We ran hybrid DFT (HSE06) on the Si_Y-Zr_Y associate in C-type O3Y2 (charge +1, spin 1/2, on the Y site with 6 O at a mean 2.28 Å and the Y site with 6 O at a mean 2.28 Å, about C1 symmetry, nucleus: Y with 6 O at 2.21 to 2.66 Å, 3.98 Å from the atom with the most spin) (remark: hardly checked against measurements for such a metal; this charge is never the stable one; the isotropic part lacks core polarization) and found that its isotropic ⁸⁹Y hyperfine coupling a is -33.2 MHz and its axial ⁸⁹Y hyperfine coupling b (A∥ = a + 2b) is -3.08 MHz.